[r2SCAN] Al3GaN4 (P-43m, cubic), neutral missing aluminum atom, Al-rich chemical potentials: unrelaxed defect formation energy = 10.16 eV, change in net magnetic moment = 3 Bohr magnetons
[r2SCAN] FePrGe3 (I4mm, tetragonal), neutral missing germanium atom, Wyckoff 2a, (x, y, z) = (0, 0, 0.56), Ge-rich chemical potentials: unrelaxed defect formation energy = 1.46 eV, change in total magnetic moment excluding 4f moments = 1.5 Bohr magnetons
[r2SCAN] strontium vanadate fluorapatite (V3Sr5O12F), neutral missing vanadium atom, V-rich chemical potentials: unrelaxed defect formation energy = 17.06 eV, change in net magnetic moment = 1 Bohr magnetons
[r2SCAN] GaZn2AgSe4 (I-42m, tetragonal), neutral missing zinc atom, Zn-rich chemical potentials: unrelaxed defect formation energy = 3.44 eV, change in net magnetic moment = 0.0 Bohr magnetons